Calculated properties

Sc6Rh8Ir8Si7 [Fm-3m, no. 225] / DFT-r2SCAN / total magnetic moment per atom: 0.00 μB per atom
Th2V3Tc [R-3m], double counting: fixed, kelvin: 600 / PBEsol+DMFT at 600 K with a fixed double counting, paramagnetic / band gap of the paramagnetic state from DMFT: 0.0 eV / DMFT mass enhancement 1/Z: 1.30 / DMFT Sommerfeld coefficient C_el/T per formula unit: 21.3 mJ/(mol K²) / largest long-lived local moment of the paramagnet along a single axis from dynamical mean-field theory: 0.40 Bohr magnetons / largest DMFT instantaneous on-site magnetic moment (z component): 1.98 Bohr magnetons
LiSi3BO8 [P1, no. 1] / G₀W₀@r2SCAN / calculated smallest vertical QP gap minus fundamental QP gap (G₀W₀ without e–h interaction): 0.05 eV
Si2S5 [P2/c, no. 13] / r2SCAN+rVV10 / mass per unit volume: 2.09 g/cm^3 / E_compound − E_competing phases: 83 meV/atom / crystal binding energy relative to isolated atoms: 4.14 eV per atom
MgV6S12 [P21/m], double counting: fixed, bands: r2scan, kelvin: 600 / r2SCAN+DMFT at 600 K with a fixed double counting / magnetic-ion contribution to the states at the poorer edge of the DMFT gap (0 if there is no gap or a wide band sets it): 0.00 %
CoScZrO5 [P-1] / r2SCAN+U / formation energy from the elements: -2.99 eV per atom
Y2GeS [I41/amd] / r2SCAN+rVV10 / formation energy from the elements: -1.75 eV per atom
pyrochlore-type lanthanum zirconate / DFT-HSE06 / calculated E_g^dir: 5.60 eV
BaZr4Si2 [Aea2, no. 41] / DFT-r2SCAN / mass per unit volume: 4.99 g/cm^3 / E_compound − E_competing phases: 82 meV/atom / crystal binding energy relative to isolated atoms: 5.50 eV per atom / Fermi-level density of states: 0.58 per eV per atom
Y2Cu3O6 [P6/mmm, no. 191] / r2SCAN+U / total magnetic moment per atom: 0.00 μB per atom
AlO(NO3) [F-43m, no. 216] / derived from DFT (r2SCAN) / E_g (r2SCAN starting point of G0W0): 1.26 eV
magnesium thioaluminate [I-4, no. 82] / r2SCANh / total magnetic moment per atom: 0.00 μB per atom
Mn3RuGaSb5 [P3m1] / r2SCAN+rVV10 / formation energy from the elements: -0.21 eV per atom
cobalt(II) oxide [P6_3/mmc, no. 194] / r2SCAN+U / total magnetic moment per atom: 0.00 μB per atom
RhInSb2 [Immm, no. 71] / r2SCAN+rVV10 / mass per unit volume: 7.49 g/cm^3 / E_compound − E_competing phases: 117 meV/atom / crystal binding energy relative to isolated atoms: 3.82 eV per atom / Fermi-level density of states: 0.17 per eV per atom
Gd3InO6 (0001) [R-3, no. 148] / DFT-r2SCAN / E_surf: 1.33 J/m^2